First-principles data

| crystal | space group | theory | remark | ΔH_f [eV per atom] |
|---|---|---|---|---|
| Nb2Ga3 | #63 | r²SCAN | doubtful: it includes the strain energy of another functional's geometry | -0.2 |
| Th2ZrO6 | P-3m1 | r²SCAN | - | -4.0 |
| ScTl3C3 | P63/mmc | GGA-PBEsol | - | 1.0 |
| CaZnGe | P63/mmc | r2SCAN+SOC | - | -0.6 |
| AlB3N3P | Amm2 | vdW-DF3-opt2 | - | -0.5 |
| Y2Co3RuGe4 | P-4m2 | MS0 | - | -0.7 |
| Ti2Al2WRu3 | #99 | RPA@r2SCAN | - | -0.5 |
| Cr3Sn | #223 | r2SCAN-L | - | 0.3 |
| RuNi5Si6 | #25 | WC | - | -0.5 |
| MgHg3Se3Te | #25 | DFT-LDA | doubtful: it includes the strain energy of another functional's geometry | -0.3 |
| NiCo6Ge | P-6m2 | GGA-PBEsol | - | -0.1 |
| Li2HgBr4 | #40 | r2SCAN+SOC | - | -1.3 |
| NaCaTlGe | F-43m | rev-vdW-DF2 | - | -0.3 |
| W5Ag3 | #35 | HSE | doubtful: it includes the strain energy of another functional's geometry | 0.4 |
| LiLuH4 | I41/a | HSE | doubtful: it includes the strain energy of another functional's geometry | -0.5 |
| Nb3W | #71 | PET-OMat-S (machine-learned potential) | - | 0.0 |
| NbMoInC | #164 | MS0 | - | -0.2 |
| Mo3NP | #63 | BEEF-vdW | doubtful: it includes the strain energy of another functional's geometry | -0.3 |
| Ca3Hg2As4 | C2/m | PET-OMat-S (machine-learned potential) | - | -0.7 |
| Ni2AuSn | #38 | r²SCAN | - | 0.0 |
| La3Au2Sn4 | #12 | optB88-vdW | - | -0.7 |
| BaAg2SiSe2Te2 | #42 | r²SCAN | - | -0.8 |
| Ir2PbB2 | #139 | HSE | doubtful: it includes the strain energy of another functional's geometry | 0.0 |
| Cr3Au5 | Cmmm | MS1 | not the ground state; doubtful: it includes the strain energy of another functional's geometry | 0.0 |
| Zr2NbGe2 | P4/mbm | r²SCAN | - | -0.8 |
| BaLiSi | #194 | GGA-PBEsol | - | -0.2 |
| BaMg2LaMn | P4/mmm | GGA-PBEsol | - | 0.2 |
| PtCu6 | R-3 | WC | - | -0.1 |
| Rb2KAu3Bi2 | #166 | MACE-MPA-0 (machine-learned potential) | - | -0.4 |
| Cu2HfTe3 | C2/m | r²SCAN | - | -0.6 |
| La3SnO2 | I4/mmm | r²SCAN | - | -2.5 |
| TaV3Ir2Co4 | Cmmm | GGA-PBEsol | - | -0.3 |